Computed values

DFT (PBEsol) run on SrMg3Hf2Zr2Sb8 (space group C2/m) finished: energy of mixing ΔE_mix (reference states: Mg2HfZrSb4 and Sr2HfZrSb4, both in space group P2/m) = 23.50 meV atom⁻¹